Relaxed structures from a DFT study of these cases:
- MoO2Cl2 adsorbed on a full inhibitor layer of (dimethylamino)trimethylsilane (bound by SiMe3(NMe2) + F* → C2H6N* + SiC3H9F; 2.5 per nm²) on amorphous HfO2 with 6.7 F per nm²
- the reaction MoO2Cl2 → MoO2Cl* + Cl* at a full inhibitor layer of (dimethylamino)trimethylsilane (bound by SiMe3(NMe2) + F* → C2H6N* + SiC3H9F; 2.5 per nm²) on amorphous HfO2 with 6.7 F per nm²
- the reaction [C2H6N]* + MoO2Cl2 → Cl* + [C2H6N]MoO2Cl at a full inhibitor layer of (dimethylamino)trimethylsilane (bound by SiMe3(NMe2) + F* → C2H6N* + SiC3H9F; 2.5 per nm²) on amorphous HfO2 with 6.7 F per nm²
- MoO2Cl2 adsorbed on a full inhibitor layer of (dimethylamino)trimethylsilane (bound by SiMe3(NMe2) + F* → C2H6N* + SiC3H9F; 2.5 per nm²), less one molecule per cell, on amorphous HfO2 with 6.7 F per nm²
- the reaction MoO2Cl2 → MoO2Cl* + Cl* at a full inhibitor layer of (dimethylamino)trimethylsilane (bound by SiMe3(NMe2) + F* → C2H6N* + SiC3H9F; 2.5 per nm²), less one molecule per cell, on amorphous HfO2 with 6.7 F per nm²
- the reaction [C2H6N]* + MoO2Cl2 → Cl* + [C2H6N]MoO2Cl at a full inhibitor layer of (dimethylamino)trimethylsilane (bound by SiMe3(NMe2) + F* → C2H6N* + SiC3H9F; 2.5 per nm²), less one molecule per cell, on amorphous HfO2 with 6.7 F per nm²

They can include metastable forms and reference structures, such as a clean host or a free molecule. Learned potentials proposed many of the starting structures, and made any amorphous part.

A slab (C4Cl2F6H18Hf28MoN2O57), relaxed in r2SCAN+rVV10 with the first 49 atoms held:
118
Lattice="11.0452 0 0 -0.3012 10.8186 0 0 0 27.5" pbc="T T F"
H 3.936 6.808 6
O 4.147 7.473 6.655
H 0.503 1.544 7.021
H 2.618 3.776 7.005
O 1.034 0.885 7.479
O 1.971 3.436 7.627
H 6.892 8.544 7.691
O 1.544 9.102 7.869
O 9.528 8.735 8.066
Hf 3.057 7.979 8.209
H 4.377 10.627 8.22
O 2.018 6.307 8.3
O 4.565 9.685 8.312
O 6.901 8.257 8.61
Hf -0.088 9.996 8.559
O 10.165 4.413 8.75
Hf 2.333 1.742 8.914
O 4.261 1.958 8.916
Hf 1.026 4.792 8.981
H 6.879 6.044 8.958
O 9.872 0.572 9.287
O 6.962 5.309 9.578
O 7.571 2.533 9.751
Hf 8.725 8.243 9.782
O 1.72 0.124 9.932
Hf 5.617 9.168 10.042
O 1.548 3.061 10.13
Hf 8.717 4.309 10.109
O 3.958 7.954 10.117
Hf 5.618 2.347 10.356
O 9.403 6.454 10.389
O 10.53 9.066 10.431
O 5.564 0.263 10.567
Hf 8.797 1.012 10.78
O 7.66 9.826 10.836
O 0.983 5.385 10.872
O 5.046 4.194 10.951
O 6.887 7.56 10.973
O 9.74 2.813 11.215
Hf 6.206 5.764 11.69
O 1.466 8.172 11.661
Hf 0.733 10.249 11.7
Hf -0.152 6.857 11.828
Hf 0.517 3.438 11.92
O 7.726 4.499 11.956
O 4.279 2.079 12.061
O 6.846 1.814 12.203
Hf 3.387 7.977 12.179
O 5.192 9.052 12.168
O 9.985 0.18 12.234
O 1.001 1.507 12.355
O 4.175 6.141 12.356
O 10.293 5.046 12.613
O 2.779 10.185 12.58
Hf 5.177 0.312 12.653
Hf 4.03 3.964 12.799
O 9.405 8.111 12.822
Hf 7.374 8.708 12.767
O 2.042 4.116 13.186
O 6.833 6.843 13.391
Hf 7.382 3.18 13.604
O 6.691 10.455 13.572
O 5.766 4.375 13.653
O 0.426 9.887 13.724
O 0.408 6.85 13.94
Hf 10.747 1.068 13.972
O 8.804 1.773 14.243
O -0.048 3.151 14.244
O 2.972 8.093 14.24
O 4.412 0.161 14.547
O 3.785 2.758 14.54
Hf 10.288 5.129 14.598
Hf 2.217 10.103 14.739
O 8.296 4.735 14.763
Hf 10.127 8.592 14.766
O 7.895 8.658 14.932
O 1.521 1.196 15.038
O 6.435 1.893 15.096
Hf 1.905 3.325 15.11
Hf 7.863 0.276 15.241
Hf 7.497 6.611 15.269
O 9.561 10.51 15.298
O 3.293 5.181 15.394
Hf 1.912 6.849 15.404
O 9.503 6.804 15.642
F 5.44 7.073 15.704
Hf 4.596 1.627 15.91
O 0.828 5.015 15.864
O 0.958 8.612 15.877
F 3.264 0.035 16.637
F 5.177 3.545 16.8
Hf 4.621 5.522 16.828
F 2.839 2.654 16.889
O 8.684 1.373 17.101
H 7.59 3.743 17.061
F 3.16 7.08 17.081
N 6.858 5.718 17.205
Cl 5.905 10.547 17.16
C 7.62 4.586 17.746
H 6.387 7.723 17.814
H 8.669 4.873 17.904
H 1.098 2.621 18.211
C 6.949 6.85 18.165
O 9.002 9.59 18.175
H 1.905 0.352 18.315
H 7.989 7.166 18.308
Mo 9.25 0.43 18.458
H 10.412 2.958 18.502
H 7.208 4.266 18.711
F 4.192 5.281 18.675
N -0.027 0.96 18.817
C 0.238 2.395 18.845
H 0.558 9.884 18.949
C 1.133 0.113 19.05
H 6.547 6.563 19.144
H 0.464 2.703 19.871
H 1.521 0.297 20.057
Cl 8.096 0.954 20.343

A slab (C2ClF6H12Hf28NO55), relaxed in r2SCAN+rVV10 with the first 49 atoms held:
105
Lattice="11.0452 0 0 -0.3012 10.8186 0 0 0 27.5" pbc="T T F"
H 3.936 6.808 6
O 4.147 7.473 6.655
H 0.503 1.544 7.021
H 2.618 3.776 7.005
O 1.034 0.885 7.479
O 1.971 3.436 7.627
H 6.892 8.544 7.691
O 1.544 9.102 7.869
O 9.528 8.735 8.066
Hf 3.057 7.979 8.209
H 4.377 10.627 8.22
O 2.018 6.307 8.3
O 4.565 9.685 8.312
O 6.901 8.257 8.61
Hf -0.088 9.996 8.559
O 10.165 4.413 8.75
Hf 2.333 1.742 8.914
O 4.261 1.958 8.916
Hf 1.026 4.792 8.981
H 6.879 6.044 8.958
O 9.872 0.572 9.287
O 6.962 5.309 9.578
O 7.571 2.533 9.751
Hf 8.725 8.243 9.782
O 1.72 0.124 9.932
Hf 5.617 9.168 10.042
O 1.548 3.061 10.13
Hf 8.717 4.309 10.109
O 3.958 7.954 10.117
Hf 5.618 2.347 10.356
O 9.403 6.454 10.389
O 10.53 9.066 10.431
O 5.564 0.263 10.567
Hf 8.797 1.012 10.78
O 7.66 9.826 10.836
O 0.983 5.385 10.872
O 5.046 4.194 10.951
O 6.887 7.56 10.973
O 9.74 2.813 11.215
Hf 6.206 5.764 11.69
O 1.466 8.172 11.661
Hf 0.733 10.249 11.7
Hf -0.152 6.857 11.828
Hf 0.517 3.438 11.92
O 7.726 4.499 11.956
O 4.279 2.079 12.061
O 6.846 1.814 12.203
Hf 3.387 7.977 12.179
O 5.192 9.052 12.168
O 9.956 0.187 12.265
O 0.984 1.501 12.352
O 4.175 6.142 12.356
O 10.294 5.043 12.613
O 2.778 10.198 12.583
Hf 5.147 0.314 12.652
Hf 7.382 8.694 12.746
Hf 4.03 3.967 12.806
O 9.407 8.115 12.822
O 2.043 4.106 13.184
O 6.84 6.839 13.384
O 6.697 10.453 13.519
Hf 7.379 3.174 13.608
O 5.771 4.376 13.654
O 0.421 9.897 13.729
O 0.405 6.855 13.934
Hf 10.752 1.07 13.994
O 2.974 8.094 14.232
O 8.808 1.781 14.326
O -0.044 3.151 14.255
O 3.787 2.741 14.53
O 4.445 0.122 14.568
Hf 10.292 5.135 14.598
O 8.298 4.739 14.766
Hf 10.135 8.608 14.768
Hf 2.222 10.108 14.765
O 7.877 8.68 14.921
O 1.541 1.189 15.027
O 6.422 1.871 15.039
Hf 1.915 3.329 15.127
Hf 7.835 0.219 15.169
Hf 7.5 6.61 15.264
O 9.542 10.521 15.349
O 3.3 5.173 15.372
Hf 1.919 6.847 15.398
O 9.5 6.823 15.634
F 5.442 7.071 15.68
Hf 4.597 1.629 15.915
O 0.835 5.03 15.851
O 0.963 8.615 15.863
F 3.314 0.039 16.645
F 5.215 3.549 16.758
Hf 4.631 5.516 16.813
F 2.866 2.667 16.872
H 7.602 3.773 17.093
F 3.174 7.074 17.06
N 6.862 5.743 17.201
Cl 6.507 0.026 17.292
C 7.626 4.624 17.769
H 6.367 7.751 17.782
H 8.671 4.915 17.935
C 6.944 6.893 18.141
H 7.985 7.218 18.275
H 7.203 4.317 18.732
F 4.228 5.284 18.658
H 6.555 6.617 19.127
